First-principles data

With r2SCAN meta-GGA, we obtain for a NiPd3Si4(001) slab in P21/m, No. 11 (Si termination above Pd, Pd, Si, Si and Ni) a tensile surface stress averaged over directions of 0.6 N/m.